Compound & Symmetry & System & Method & Result \\
\hline
Mg2Zn3SeS4 & I-4m2 & electrons & r2SCAN + SOC & Seebeck coefficient S at T = 900 K and doping concentration 1e+18 cm⁻³ -446 μV K⁻¹; Seebeck coefficient S at T = 900 K and doping concentration 1e+19 cm⁻³ -253 μV K⁻¹; Seebeck coefficient S at T = 900 K and doping concentration 1e+20 cm⁻³ -94 μV K⁻¹ \\
K$_{4}$P$_{2}$O$_{6}$·4H$_{2}$O & Cc, monoclinic & - & r2SCAN meta-GGA & upper limit of the phonon spectrum 3436 cm-1; frequency of the highest longitudinal optical (LO) mode at the Γ point 3436 cm-1; average phonon wavenumber 807 cm-1; Debye temperature from the mean lattice vibrational frequency 1548 K; largest phonon band gap 1358 cm-1; ZPE 150.0 meV/atom \\